Calculations on Ir5Sn6Bi (space group I4mm) with DFT-r2SCAN yield a shortest Ir–Sn bond length of 2.63 angstrom and a shortest Ir–Bi bond length of 2.68 angstrom.
Calculations on Mg3Pd2Ga (space group #227) with DFT-r2SCAN yield a reflectance at 450 nm of 63 %, a reflectance at 550 nm of 68 %, a reflectance at 633 nm of 67 % and a reflectance at 650 nm of 66 %.